DFT results

1. the gas-phase oxidative addition Rh(Me-amd)(CO)2 + HF → RhH(Me-amd)F(CO)2, Me-amd: N,N'-dimethylacetamidinate: ωB97X-D3(BJ) (remark: a species has a lower, rearranged form) Hirshfeld charge on the Rh in the product 0.42 e
2. F-covered Ag(100) at a coverage of 24.1 F atoms/nm², starting from the clean surface, surface unit cell of 1.33 nm²: r²SCAN+rVV10 (remark: a rebuilt layer, which a real surface needn't reach; from a provisional projection) mean ICOHP of the intact back bonds to Ag before the modification (lifted surface Ag bonded to 3 F of the added atoms) -0.63 eV, mean ICOHP of the intact back bonds to Ag after the modification (lifted surface Ag bonded to 3 F of the added atoms) -0.56 eV
3. near-interface oxygen vacancy in the a-Al<sub>2</sub>O<sub>3</sub>/ZnO(11-20) stack, a-Al<sub>2</sub>O<sub>3</sub>, distance to interface 2: 3.5 Å, site coordination: 3 Al, E<sub>F</sub> = E<sub>VBM</sub>(ZnO), reference: O<sub>2</sub> molecule: HSE (remark: one site in one model; not checked against measurements) formation energy (charge 0) 6.42 eV
4. Si(001) with an overlayer of Si<sub>4</sub>O<sub>5</sub>N<sub>2</sub>, O vacancy with added NH (charge 0; 0.2 Å into the amorphous Si4O5N2 from the interface; nearest its centre are H at 0.5 Å, N at 0.5 Å and Si at 1.9 Å) in a stack: PBEsol on HSE06 geometries (remark: atoms' shifts narrowly missed their lab check; one small model of the interface) initial-state Si 2p binding-energy shift caused by the defect (one atom 1.9 Å from the defect's centre) -0.30 eV, initial-state Si 2p binding-energy shift caused by the defect (one atom 2.0 Å from the defect's centre) -0.34 eV, initial-state N 1s binding-energy shift caused by the defect (one atom 2.5 Å from the defect's centre) 0.27 eV, initial-state O 1s binding-energy shift caused by the defect (one atom 2.7 Å from the defect's centre) -0.07 eV, initial-state N 1s binding-energy shift caused by the defect (one atom 2.9 Å from the defect's centre) -0.10 eV, initial-state Si 2p binding-energy shift caused by the defect (one atom 2.9 Å from the defect's centre) 0.00 eV
5. orthorhombic rhodium silicide (RhSi) in Pnma, sodium-on-rhodium substitution (Na<sub>Rh</sub>): PBEsol on r²SCAN geometries (remark: not checked against measurements) solution energy (against bulk Na and bulk Rh) 3.78 eV
6. gas-phase oxidative addition Ru(acac)2(CO) + SiH2Cl2 → RuH(SiHCl2)(acac)2(CO), acac: acetylacetonate: collision-limit rate theory on ωB97M-V//ωB97X-D3(BJ) (remark: this method missed its lab check on rates; no saddle was found, and the real rate may be far lower; may be far slower at low pressure; a second search found a slower path, over a saddle; the bond is only partly broken in the product) log10 of an upper bound on the rate constant in cm³ molecule⁻¹ s⁻¹ (100 °C, high-pressure limit) -9.6, log10 of an upper bound on the rate constant in cm³ molecule⁻¹ s⁻¹ (200 °C, high-pressure limit) -9.5, log10 of an upper bound on the rate constant in cm³ molecule⁻¹ s⁻¹ (300 °C, high-pressure limit) -9.5, log10 of an upper bound on the rate constant in cm³ molecule⁻¹ s⁻¹ (400 °C, high-pressure limit) -9.5
7. silicon (Si), bismuth–bismuth complex (Bi<sub>Si</sub>–Bi<sub>Si</sub>), net spin moment: 0 μB for charge +2, 1 μB for charge +1: DD-r²SCAN (remark: one charge is never the lowest (negative U); the pair isn't bound at some charges; such values missed their lab check) vertical emission energy if radiative (electron capture at charge +2) 0.37 eV, vertical photoionization energy (electron release from charge +1) 0.41 eV, vertical emission energy if radiative (hole capture at charge +1) 0.74 eV, vertical photoionization energy (hole release from charge +2) 0.78 eV
8. amorphous In-Ga-O with In:Ga = 3:1, O atom (neighbours Ga at 2.04 Å (which has 5 O), In at 2.15 Å (6 O), In at 2.18 Å (6 O), In at 2.22 Å (6 O)), defect-free, melt-quenched sample 5, broadened by 1 eV, energy scale aligned to the experimental peak of ZnO: r²SCAN with half a core hole (remark: such values missed their lab check; a learned potential made the glass) onset of the O K-edge absorption (where the cross-section reaches 0.25 Mb) 531.68 eV, centroid of the O K-edge absorption (over 528 to 548 eV) 538.72 eV, peak energy of the O K-edge absorption (1st of 3 peaks) 533.9 eV, peak energy of the O K-edge absorption (2nd of 3 peaks) 537.1 eV, peak energy of the O K-edge absorption (3rd of 3 peaks) 539.7 eV
9. hydroxylated alpha-Al<sub>2</sub>O<sub>3</sub> (0001) carrying 15.3 × 10¹⁴ bridging OH/cm², band of the symmetric C-H stretch of CH3 bonded to Si (3 modes per cell) at the reacting site before the step O-SiMe3* + ZnEt2 → O-ZnEt* + SiMe3Et (earlier: SiMe3(NMe2) binds at O-H and loses NMe2 as HNMe2), 1.4 nm² supercell: rev-vdW-DF2 (remark: not checked against measurements) infrared intensity (per cell, field normal to the surface) 2.0 km/mol
10. Sr-doped polar orthorhombic HfO<sub>2</sub> (Pca2₁) with Sr on 6.25% of cation sites and charge-compensating vacancies on 3.12% of O sites, Hf<sub>30</sub>Sr<sub>2</sub>O<sub>62</sub> SQS (one configuration), (001) film strained biaxially by -2%, collective polarization reversal, o-t-o path: r²SCAN+rVV10 (remark: not checked against measurements; the tetragonal structure is distorted) switching barrier 80.8 meV per formula unit, energy of the reversed state relative to the start, with the dopants left in place 80.2 meV per formula unit, spontaneous polarization (half the charge switched along c) 45.6 μC/cm²
11. gas-phase oxidative addition Mo(CH2CHCH2)Cp(CO) + CH4 → MoH(CH2CHCH2)(CH3)Cp(CO): PW6B95-D3(BJ)//ωB97X-D3(BJ) (remark: the same calculation in ωB97M-V missed its lab check on activation energies) activation enthalpy at 298 K (from separated reactants, singlet path) 42.1 kJ/mol
12. amorphous Ga-Zn oxide (Ga:Zn = 1:5), O atom (bonded to 3 Zn; 3.16 Å from the defect) at interstitial H (charge -1; as a hydroxyl; nearest metals Ga at 2.4 Å, Zn at 2.6 Å, Zn at 2.7 Å, Zn at 2.8 Å and Zn at 2.8 Å): r²SCAN (remark: not checked against measurements; a learned potential made the glass; metals trap two of the electrons, and in HSE06 such forms are almost never as stable as charge +1; includes a lasting rearrangement of the glass; without the cell's charged background, about 0.2 eV higher per unit of positive charge; with the core hole its sign may differ) initial-state O 1s binding-energy shift (relative to its element's mean in the defect-free film) -0.26 eV, initial-state O 1s binding-energy shift (relative to the same atom without the defect) 0.28 eV
13. third transition state in the aqueous cleavage of the Si-O bond of Si(OH)2-O in the ring Si(OH)2O(SiH2O)3 (a cluster model of SiO2) by HF2⁻ with NH4⁺, 3 further explicit waters, etchant at 1 mol/L, its parts already together, associative path; at this point: Si-O breaks: ωB97M-V/SMD//B3LYP-D4 Si-O Wiberg bond order (bond to the leaving group) 0.24, intrinsic atomic orbital charge on the central Si 1.94 e, intrinsic atomic orbital charge on the leaving O -0.88 e
14. Mo(110), with half a layer of O in threefold hollows (2×1), C atom (bonded to 3 H and N; one of 8 alike) of intact adsorbed Ti(NMe2)4, coverage 0.89 per nm²: RPBE ΔSCF on r²SCAN+rVV10 geometries (remark: not checked against measurements; at best metastable, as a reacted form is lower) core-level C 1s binding-energy shift (relative to C bonded to 3 H and N in gaseous Ti(NMe2)4, a mean over 8 such atoms, after adding the adsorbate-free surface's work function) -0.77 eV
15. polar orthorhombic (Pca21) Hf0.5Zr0.5O2 with Gd on 12.5% of the cation sites and compensating vacancies on 3.12% of the O sites, (001) film at 0% biaxial strain, one quasi-random Hf14Zr14Gd4O62 cell, lowest unconstrained path found for polarization reversal in 32 formula units: r²SCAN+rVV10 (remark: not checked against measurements) switching barrier 73.5 meV per formula unit
16. amorphous InGaZnO4, reaction Ga-O + NH3 → Ga-NH2 + H-O of one molecule with one Ga-O bond, at one 1.84 Å bond picked as typical, with the attacked Ga bonded to 4 O, and the leaving O to 2 Ga and 1 Zn at angles of 118° and 122° to the bond: r²SCAN on r²SCAN+rVV10 geometries (remark: the same calculation in r2SCAN+rVV10 missed its lab check on reaction energies; a learned potential made the glass; other bonds change too; the search is unsure in glasses with a metal; the attacked bond doesn't fully break) reaction energy (from the free gas and the empty glass, negative if favourable) 2.38 eV
17. inward hopping of B atoms at the Al-terminated (001) facet of θ-CuAl<sub>2</sub>, 1.4 B nm⁻², initial state: lowest-energy site ≤ 2.15 Å deep, final state: lowest-energy site 2.15–5 Å deep: RPBE + harmonic transition-state theory on rescaled rev-vdW-DF2 geometries and vibrations (remark: not checked against measurements) log10 of the rate constant in s⁻¹ (200 °C) 9.6, log10 of the rate constant in s⁻¹ (300 °C) 10.2, log10 of the rate constant in s⁻¹ (400 °C) 10.6
18. β-Si<sub>3</sub>N<sub>4</sub>(0001) with surface densities of 6.0 NH<sub>2</sub>/nm² and 6.0 NH/nm², etch step (*N)2(*NH)SiF + HCl(g) → (*N)(*NH)SiClF + *NH (HCl breaking the Si-N back bond (to *N)), surface unit cell of 1.50 nm²: transition-state theory on RPBE//r²SCAN+rVV10 (remark: r2SCAN+rVV10 missed its lab check on barriers; a higher saddle may lie on the way; the saddle covers only a later part of the step) log10 of the rate of crossing the barrier in s⁻¹ (from the gas at 1 Torr, per free site, 250 °C) -18.9, log10 of the rate of crossing the barrier in s⁻¹ (from the gas at 1 Torr, per free site, 600 °C) -10.3, log10 of the rate constant of crossing the barrier in s⁻¹ (from the adsorbed state, 25 °C) -30.8, log10 of the rate constant of crossing the barrier in s⁻¹ (from the adsorbed state, 250 °C) -12.0, log10 of the rate constant of crossing the barrier in s⁻¹ (from the adsorbed state, 600 °C) -1.9
19. hydroxylated monoclinic ZrO2(-111), with 4.5 bridging OH per nm², surface Zr atom (bonded to 6 O, and to O of the adsorbate; 1.6 Å below the adsorbate-free surface's top heavy atom; one of 2 alike) beside intact adsorbed Si(OEt)4, coverage 0.75 per nm²: r²SCAN ΔSCF on r²SCAN+rVV10 geometries (remark: its lab check passed, but had no case like this; its calibration, in a metal, may not carry over; a bond of the surface opens; less sure for a transition metal in a compound) core-level Zr 3d5/2 binding energy (from the vacuum level of the adsorbate-free surface, calibrated to one measured line) 186.21 eV
20. AlSb (space group F-43m) doped with 5.4×10²⁰ cm⁻³ Mg occupying 3.12% of the Al sublattice, ordered doping with neutral centers, lattice parameters constrained to undoped r2SCAN+rVV10 values, excluding spin-orbit coupling: LAK on r²SCAN geometries (remark: the same calculation in HSE06 missed its lab check) optical effective mass (undoped host with as many holes in rigid bands) 0.421 m_e, unscreened plasma energy (undoped host with as many holes in rigid bands) 1.32 eV
21. cubic ordered Mg<sub>0.25</sub>Zn<sub>0.75</sub>Se in P-43m, nitrogen-on-selenium substitution (N<sub>Se</sub>), chemically ordered alloy: r²SCAN unpaired electrons (charge 0) 1, unpaired electrons (charge -1) 0.0
22. Si vacancy with added H near the interface of SiO2 on 4H-SiC(11-20), distance 2.3 Å from interface 1 into 4H-SiC: r²SCAN (remark: one site in one model; one charge is only metastable; the same calculation in HSE06 missed its lab check) transition level above valence band of 4H-SiC (-2/-3) 2.66 eV
23. La-doped polar orthorhombic HfO<sub>2</sub> (Pca2₁) with La on 6.25% of cation sites and charge-compensating vacancies on 1.56% of O sites, (001) film, 0% biaxial strain, Hf<sub>30</sub>La<sub>2</sub>O<sub>63</sub> SQS cell, single domain, axis 1 = long axis, axis 3 ∥ P (fluorite reference): LDA (remark: not checked against measurements) elastic constant C44 91 GPa, elastic constant C55 88 GPa, elastic constant C66 123 GPa
24. hexagonal tungsten carbide (WC) in P-6m2, vacancy-assisted yttrium migration, on the W sublattice, in a pair with one W vacancy: RPBE on r²SCAN geometries (remark: the same calculation in r2SCAN missed its lab check; may not be converged with the cell's size) activation energy of diffusion at a fixed vacancy concentration 2.76 eV
25. tetragonal molybdenum disilicide (MoSi<sub>2</sub>) in I4/mmm, (001) cleavage with Cr replacing Mo atoms at the fracture plane, C11b structure, Cr sheet of 2.44 nm⁻² or 1 per 4 primitive surface cells, uncharged cell, fracture plane between atomic layers spaced 1.33 Å, Si outermost on each face: r²SCAN (remark: not checked against measurements) change in the rigid work of separation per Cr atom (from the pure crystal's) -0.11 eV, peak traction (in rigid separation) 34.9 GPa, relative change in the peak traction (from the pure crystal's) -1.3 %
26. gas-phase dissociative ionization e⁻ + SbCl2(OtBu) → SbCl2⁺ + OtBu + 2 e⁻: PBE0-D3(BJ)//ωB97X-D3(BJ) (remark: not checked against measurements) thermochemical threshold energy at 0 K 11.30 eV
27. single Os atom adsorbed on clean GaN(10-10): r²SCAN+rVV10 (remark: the adatom is only metastable, as it can enter the surface; the adatom is metastable, as it's lower once it enters or rearranges the surface; functionals disagree on its spin) distance to the nearest N atom (at its lowest site) 1.91 Å, height above the clean surface's outermost atom (at its lowest site) 1.57 Å, Bader charge (at its lowest site) 0.12 e, magnitude of its Hirshfeld spin moment (at its lowest site) 1.96 μB
28. protolytic elimination of HBr from TaBr<sub>5</sub> + CH<sub>3</sub>SH to form Ta(CH<sub>3</sub>S)Br<sub>4</sub> in the gas phase: transition-state theory with Eckart tunneling on ωB97M-V//ωB97X-D3(BJ) (remark: this method missed its lab check on rates) log10 of the rate constant in cm³ molecule⁻¹ s⁻¹ (100 °C, high-pressure limit) -18.0, log10 of the rate constant in cm³ molecule⁻¹ s⁻¹ (200 °C, high-pressure limit) -17.3, log10 of the rate constant in cm³ molecule⁻¹ s⁻¹ (300 °C, high-pressure limit) -16.7, log10 of the rate constant in cm³ molecule⁻¹ s⁻¹ (400 °C, high-pressure limit) -16.4
29. hydroxylated monoclinic HfO2(-111), with 2.3 terminal OH and 2.3 bridging OH per nm², C atom (in C6H18N3Sn; bonded to 3 H and N; one of 6 alike) of the adsorbed product of the step O-H* + Sn(NMe2)4 → O-Sn(NMe2)3* + HNMe2, coverage 0.76 per nm²: r²SCAN ΔSCF on r²SCAN+rVV10 geometries (remark: not checked against measurements; the product may have lower forms) core-level C 1s binding-energy shift (relative to C bonded to 3 H and N in gaseous Sn(NMe2)4) -0.58 eV, initial-state part of the C 1s shift (relative to C bonded to 3 H and N in gaseous Sn(NMe2)4) 0.62 eV, final-state (screening) part of the C 1s shift (relative to C bonded to 3 H and N in gaseous Sn(NMe2)4) -1.20 eV
30. Ru(acac)3* → Ru(CH<sub>3</sub>C(O)CHC(CH<sub>2</sub>)O)(acac)2* + H* step on ruthenium (0001) bearing 5.7 adsorbed CO per nm², 1.59 nm² cell, acac: acetylacetonate: RPBE//rev-vdW-DF2 energy of the transition state less that on the clean surface, both relative to the gas 1.37 eV
31. monoclinic gallium oxide, lithium-on-gallium substitution (Li<sub>Ga</sub>), charge 0, spin 1, on the Ga site with 4 O at a mean 1.84 Å, about C1 symmetry, nucleus: O with 2 Ga at 1.89 to 2.01 Å and 1 Li at 1.94 Å, 2.98 Å from the atom with the most spin: DD-PBE0 on HSE06 geometries isotropic ¹⁷O hyperfine coupling a -30.0 MHz, axial ¹⁷O hyperfine coupling b (A∥ = a + 2b) -64.2 MHz, quadrupole coupling eQVzz/h of ¹⁷O -12.8 MHz, net spin on the atom (in its Voronoi cell) 0.844 electrons
32. amorphous In-Ga-Zn-O (In:Ga:Zn = 2:1:3), In atom (neighbours O at 2.15, 2.17, 2.23, 2.24 and 2.26 Å; H at 1.74 Å; nearest metal Zn at 3.00 Å; 1.74 Å from the defect) at an O vacancy holding one H (charge -1; as H on metal; the missing O was bonded to 1 In, 1 Ga and 1 Zn; nearest metals Zn at 1.7 Å, Ga at 1.7 Å, In at 2.3 Å, In at 2.8 Å and Zn at 3.2 Å): r²SCAN (remark: not checked against measurements; a learned potential made the glass; it may ionize in a larger cell; metals trap two of the electrons, and in HSE06 such forms are almost never as stable as charge +1; without the cell's charged background, about 0.2 eV higher per unit of positive charge; with the core hole its sign may differ) initial-state In 1s binding-energy shift (relative to its element's mean in the defect-free film) -0.68 eV, initial-state In 1s binding-energy shift (relative to the same atom without the defect) -0.71 eV